DFT results

[HSE06 hybrid DFT] (110) GaZnMn2 surface (Fm-3m, No. 225), 4.1 Å slab: net spin moment = 2.1 μB/atom